Calculated properties

Within v2-sregTM, the (100) surface of CaY2As2 (P4/mbm) (3.9 Å film) is found to have a workfunction of 3.29 eV.

Within r2SCAN meta-GGA, a (100) film of RbO2 (about 10 Å thick, with Ba for the outermost Rb) is found to have a workfunction of 3.78 eV.

Within DFT (PBEsol), a (001) film of Sc3Se (about 8 Å thick, with Er for the outermost Sc) is found to have a workfunction of 2.84 eV.

A (100) film of VW (about 8 Å thick, with Ta for the outermost V) was studied in r2SCAN meta-GGA, where its workfunction equals 4.07 eV.

Within DFT (PBEsol), stannite-type Cu2HgGeTe4(100) (15.3 Å thin film) is found to have a workfunction of 4.70 eV.

Within HSE06 hybrid DFT, the (100) surface of HfNiGe (Pnma) (9.7 Å film) is found to have a workfunction of 4.54 eV.

Ti2Ta2Zn(100) (#69) (6.9 Å thin film) was studied in r2SCAN meta-GGA, where its workfunction equals 3.95 eV.

A (10-10) surface slab of Mn2AlO6 (with a thickness of about 8 Å, orientation given in the ordered crystal's own axes) was studied in EV93, where its workfunction equals 5.54 eV.

Within HSE06 hybrid DFT, Ti5Sn(100) (#65) (6.0 Å thin film) is found to have a workfunction of 3.80 eV.

ordered Ba2As0.5P0.5(101) (#123) (4.4 Å thin film) was studied in r2SCAN+D3(BJ), where its workfunction equals 2.10 eV.

TiPdIn(10-10) (#194) (16.0 Å thin film) was studied in r2SCAN+D3(BJ), where its workfunction equals 4.80 eV.

Within DFT (PBEsol), CaNi4Sn2(101) (#140) (5.4 Å thin film) is found to have a workfunction of 3.85 eV.

Within DFT (PBEsol), a (100) surface slab of AuIn3 (approx. thickness 10 Å, Sn instead of the outermost In) is found to have a workfunction of 4.29 eV.

La2Cu2O5(100) (#55) (10.8 Å thin film) was studied in HSE06 hybrid DFT, where its workfunction equals 3.60 eV.

Within DFT-LDA, the (100) surface of UFeAs2 (P4/nmm) (3.9 Å film) (remark: doubtful) is found to have a workfunction of 4.67 eV.

CaZn2GaSi(100) (#119) (4.0 Å thin film) was studied in r2SCAN+SOC, where its workfunction equals 4.28 eV.